DFT results

r2SCAN with spin-orbit coupling predicts that tetragonal AgIn3As2S2 (space group P-4m2) has a relative weight of the Rashba component in the r2SCAN conduction-band-edge spin texture of 0.00 %, a r²SCAN single-axis weight of the spin polarisation at the bottom of the conduction band of 50 %, a r²SCAN-calculated overall uniaxial share of spin polarisation at the conduction band edge of 50 % and a valley splitting Δv of the valence band edge at the r²SCAN level of 0.000 meV.